Crystal  Space group  Functional  Electron affinity (EA) of a single layer [eV]  Vertical distance between the top and bottom atoms of a layer [Å]  Center-to-center distance between adjacent layers in the bulk [Å]  Shortest interlayer contact distance d_min [Å]
VSbO₂F₆  P1̄, No. 2  r2SCAN+rVV10  6.55  4.37  5.07  2.74